Simulation summary

Cd15Ga16SnO16N16 in P1
functional: HSE06
atomic volume: 13.5 Å³/atom